Relaxed structures from a DFT study of these cases:
- bulk polar (Pca21) Hf0.5Zr0.5O2; ordered alloy, stress-free
- bulk AlB2-type ZrB2; stress-free
- a shorted capacitor of polar (Pca21) Hf0.5Zr0.5O2 (001) between Zr-ended ZrB2(0001) electrodes; 8 cation planes thick, ordered alloy, AlB2-type ZrB2 strained to fit the film, abrupt single-domain model

They can include metastable forms, forms that only their symmetry keeps from distorting, and reference structures, such as a clean host or a free molecule. Many lattices were held, and may come from another functional. Learned potentials proposed many of the starting structures, and made any amorphous part.

A periodic stack of film and electrode (60 B, 24 Hf, 96 O and 64 Zr atoms), relaxed in r2SCAN+rVV10 with its third lattice vector free:
244
Lattice="5.2453 0 0 0.0046 15.1053 0 -0.9308 -1.5958 34.1402" pbc="T T T"
Zr 2.445 2.483 0.01
Hf 5.001 4.864 0.006
Zr 2.265 12.493 0.029
Hf 5.041 15.024 0.078
O 3.327 5.869 0.725
O 3.365 10.922 0.699
O 3.365 0.876 0.807
O 0.692 6.472 0.765
O 0.777 1.434 0.866
O 0.706 11.463 0.974
O 1.311 3.893 1.123
O 3.977 8.502 1.057
O 1.327 8.932 1.149
O 3.955 13.558 1.142
O 3.979 3.474 1.234
O 1.325 13.934 1.244
Hf 0.058 7.578 2.436
Zr 2.664 9.981 2.44
Hf 0.082 2.541 2.526
Zr 2.684 4.909 2.471
Hf 0.049 12.627 2.537
Zr 2.681 14.982 2.518
O 1.799 6.585 3.218
O 4.451 0.887 3.287
O 1.83 1.554 3.285
O 4.424 5.936 3.252
O 4.398 10.983 3.289
O 1.803 11.616 3.306
O 1.1 3.926 3.733
O 3.715 8.598 3.68
O 1.069 8.944 3.715
O 3.741 3.556 3.761
O 3.729 13.63 3.762
O 1.093 13.989 3.787
Zr 2.372 2.556 5.05
Hf 4.976 4.911 5.015
Zr 2.361 7.592 4.989
Hf 4.979 9.94 5.002
Hf 4.98 -0.13 5.055
Zr 2.36 12.618 5.06
O 3.231 5.899 5.742
O 3.231 0.856 5.774
O 0.599 1.55 5.786
O 0.61 6.58 5.768
O 3.243 10.93 5.778
O 0.603 11.603 5.804
O 3.947 3.548 6.297
O 1.296 3.927 6.282
O 3.949 8.571 6.263
O 1.31 8.954 6.275
O 3.946 13.605 6.316
O 1.299 13.989 6.32
Zr 2.683 4.918 7.55
Hf 0.075 7.61 7.535
Zr 2.691 -0.124 7.581
Hf 0.066 2.565 7.564
Zr 2.688 9.957 7.554
Hf 0.076 12.635 7.579
O 4.448 0.882 8.313
O 1.829 1.589 8.265
O 4.441 5.939 8.296
O 1.813 6.614 8.283
O 4.449 10.957 8.323
O 1.829 11.653 8.296
O 3.748 3.557 8.819
O 1.107 3.938 8.815
O 3.753 8.587 8.819
O 1.108 8.967 8.828
O 3.763 13.616 8.855
O 1.116 14.006 8.856
Hf 4.96 -0.135 10.12
Zr 2.37 2.532 10.09
Hf -0.261 4.91 10.059
Zr 2.372 7.594 10.082
Hf -0.261 9.935 10.086
Zr 2.358 12.654 10.119
O 3.237 0.868 10.841
O 0.577 1.577 10.777
O 3.246 5.913 10.824
O 0.612 6.579 10.844
O 3.247 10.941 10.842
O 0.626 11.597 10.842
O 3.939 3.564 11.334
O 1.297 3.942 11.345
O 3.956 8.572 11.369
O 1.315 8.947 11.375
O 3.918 13.61 11.406
O 1.274 13.99 11.391
Hf 0.077 2.583 12.57
Zr 2.707 4.887 12.604
Hf 0.097 7.589 12.606
Zr 2.715 9.958 12.624
Hf 0.07 12.614 12.612
Zr 2.679 -0.142 12.74
O 1.816 1.649 13.184
O 4.447 0.941 13.433
O 4.458 5.926 13.419
O 1.835 6.593 13.372
O 4.485 10.883 13.373
O 1.806 11.61 13.436
O 3.812 3.525 13.858
O 1.18 3.918 13.907
O 3.822 8.536 13.917
O 1.186 8.958 13.931
O 3.824 13.455 13.923
O 1.027 13.998 13.889
Zr 2.382 2.368 15.051
Hf -0.254 4.797 15.124
Hf -0.263 9.882 15.144
Zr 2.258 12.812 15.149
Hf 4.697 -0.141 15.168
Zr 2.372 7.577 15.154
O 0.874 1.228 16.004
O 1.082 6.134 16.031
O 3.66 11.329 15.967
O 3.718 6.259 16.104
O 0.99 11.249 16.2
O 3.709 3.717 16.348
O 3.604 1.228 16.431
O 3.739 8.786 16.437
O 0.837 13.81 16.435
O 1.056 3.653 16.461
O 1.08 8.664 16.462
O 3.54 13.785 16.594
Zr 2.13 0.066 17.434
Hf -0.198 7.203 17.435
Zr 2.434 10.202 17.37
Hf -0.357 12.468 17.439
Hf -0.284 2.412 17.471
Zr 2.387 4.923 17.548
O 0.263 0.68 18.588
O 4.23 5.424 18.575
O 1.477 6.65 18.648
O 4.095 10.958 18.667
O 4.273 8.164 18.984
O 1.615 9.549 19.019
Zr 0.799 -0.93 20.231
Zr 3.527 0.572 20.253
Zr 0.874 2.068 20.272
Zr 3.434 3.607 20.254
Zr 0.73 5.108 20.256
Zr 3.368 6.606 20.303
Zr 0.73 11.118 20.303
Zr 3.387 12.624 20.251
Zr 0.784 8.102 20.392
Zr 3.409 9.615 20.389
B 2.541 -0.942 22.019
B 4.289 -0.947 22.027
B -0.061 0.567 22.041
B 1.689 0.566 22.022
B 2.568 2.08 22.032
B 4.313 2.083 22.035
B -0.072 3.584 22.045
B 1.678 3.595 22.04
B -0.092 12.655 22.041
B 1.652 12.65 22.033
B 2.533 5.086 22.07
B 4.279 5.09 22.07
B -0.1 6.587 22.083
B 1.654 6.588 22.089
B 2.534 8.102 22.113
B 4.278 8.102 22.116
B -0.088 9.623 22.109
B 1.658 9.624 22.111
B 2.521 11.143 22.065
B 4.275 11.143 22.075
Zr 0.786 -0.941 23.854
Zr 3.417 0.573 23.851
Zr 0.798 2.078 23.867
Zr 3.421 3.583 23.884
Zr 0.797 5.085 23.9
Zr 3.411 6.59 23.913
Zr 0.785 8.105 23.911
Zr 3.409 9.624 23.905
Zr 0.787 11.143 23.888
Zr 3.407 12.65 23.862
B 2.518 -0.943 25.601
B 4.25 -0.941 25.658
B -0.093 0.576 25.682
B 1.664 0.564 25.694
B 2.545 2.08 25.697
B 4.297 2.09 25.679
B -0.075 3.582 25.715
B 1.669 3.579 25.719
B 2.542 5.084 25.725
B 4.292 5.086 25.722
B -0.082 6.596 25.729
B 1.667 6.597 25.726
B 2.542 8.11 25.724
B 4.29 8.11 25.724
B -0.076 9.62 25.718
B 1.667 9.623 25.719
B 2.541 11.132 25.702
B 4.294 11.124 25.688
B -0.094 12.643 25.683
B 1.663 12.656 25.695
Zr 0.666 -0.938 27.439
Zr 3.453 0.641 27.472
Zr 0.789 5.081 27.547
Zr 3.413 6.594 27.539
Zr 0.793 8.112 27.543
Zr 3.419 9.614 27.543
Zr 0.814 11.145 27.549
Zr 3.448 12.591 27.474
Zr 0.808 2.063 27.566
Zr 3.417 3.584 27.559
O 2.486 -0.923 28.248
B 2.545 2.065 29.433
B 4.293 2.07 29.43
B -0.091 3.584 29.403
B 1.653 3.587 29.401
B 2.531 5.097 29.384
B 4.277 5.099 29.379
B -0.082 6.6 29.362
B 1.669 6.598 29.372
B 2.548 8.098 29.372
B 4.299 8.096 29.371
B -0.075 9.604 29.359
B 1.679 9.607 29.374
B 2.548 11.133 29.387
B 4.296 11.131 29.362
B -0.055 12.656 29.436
B -0.053 0.565 29.51
B 2.579 -0.934 29.683
B 4.395 -0.937 29.653
B 1.651 0.644 29.716
B 1.655 12.59 29.651
Zr 3.365 3.598 31.139
Zr 0.737 5.153 31.144
Zr 3.439 9.607 31.118
Zr 0.773 11.042 31.136
Zr 3.428 6.599 31.199
Zr 0.805 8.076 31.177
Zr 3.474 12.573 31.201
Zr 0.832 -0.98 31.331
Zr 3.446 0.613 31.342
Zr 0.808 2.172 31.279
O 2.533 11.046 32.536
O 0.001 9.561 32.644
O -0.14 6.733 32.729
O -0.004 12.428 32.739
O 2.569 2.213 32.766
Zr 1.449 5.895 34.102
Hf 4.172 8.305 34.056
